First-principles data

* regular Hf atom (as a self-trapping site) near the interface of HfO2/SiO2 on Si(110), 1.8 Å into the amorphous HfO2 from interface 3, the second interface of SiO2 with HfO2, at a site bonded to 5 O, Fermi level at the VBM of Si: HISS (remark: one site in one model; not checked against measurements) formation energy from the neutral site as built, charge 0 0.00 eV